compound & space group & case & method & remark & result \\
\hline
Ge$_{4}$Si$_{3}$C & P3m1, No. 156 & Mn substitutional on Si (MnSi) (site 1 of 3), 8.33% Mn substitution & PBEsol & - & density of states within about 0.4 eV of the Fermi energy 0.164 states/eV per atom; electron spin polarization in an energy window around E$_{F}$ 14.58 %; net spin magnetization integrated over the cell 3.436 μB; maximum atom-resolved spin moment 3.082 μB \\
gold indium telluride (AuInTe$_{2}$) & P3m1, No. 156 & - & PBE+D3(BJ) & - & calculated E$_{g}$ 0.00 eV \\
Sn$_{4}$Hf$_{3}$GeN$_{8}$ & Pm, No. 6 & - & LDA & - & crystallographic density D$_{x}$ 8.014 g/cm³; mean distance to the closest neighbouring atom 2.015 Å; unit cell dimension a 5.340 Å; b 5.838 Å; c 7.943 Å; cell angle beta (conventional cell) 90.53 degrees \\
GaAlAs2 & Cm & Se substituting for As (site 1 of 4), under -0.8% of biaxial strain in the (100) plane ({0001} on the underlying hexagonal axes), 6.25% Se & PBE & - & calculated widest DOS gap near the Fermi level E$_{F}$ 0.722 eV; calculated E$_{LUMO}$ − E$_{HOMO}$ 0.000 eV \\
(110)-oriented intermetallic Mo$_{2}$CoNi surface & Pmmm, No. 47 & thickness t = 6.5 Å & PBEsol & - & density of states within about 0.2 eV of the Fermi energy 1.357 states/eV per atom \\
intermetallic Li$_{2}$AuCd & Fm$\bar{3}$m, No. 225 & - & PW91 & - & density of states within about 0.4 eV of the Fermi energy 0.298 states/eV per atom \\
MgZnCd2O4 & Amm2 & - & LDA & doubtful: it includes the strain energy of another functional's geometry & formation energy from the elements -1.71 eV atom⁻¹ \\
BeFeCo2 & Fm-3m & - & WC & doubtful: it includes the strain energy of another functional's geometry & BeCo–FeCo mixing energy (Pm$\bar{3}$m endmembers as reference) 0.133 meV/atom \\
CsNiCl3-type CsCdBr$_{3}$ & - & Al substitutional on Cd (AlCd), sublattice concentration 1/6 & PBEsol & - & unit cell dimension a 7.568 Å; c 6.695 Å; ⟨d⟩ from the doped site to its 6 NNs 2.539 Å; change in cell volume per atom -1.496 % \\
niobium molybdenum telluride (NbMoTe$_{4}$) & P$\bar{6}$m2, No. 187 & neutral Te-site vacancy (VTe) (next to 3 Nb), 24-atom simulation cell & rev-vdW-DF2 & - & density of states within about 0.4 eV of the Fermi energy 0.286 states/eV per atom \\
TiNbO4 & Cmmm & (010) surface, 10.0 Å film & r²SCAN & - & E$_{surf}$ 0.70 J m-2 \\
lithium strontium gallium telluride (Li$_{3}$SrGaTe$_{4}$) & P$\bar{4}$3m, No. 215 & - & PBEsol & - & unit cell dimension a 6.520 Å \\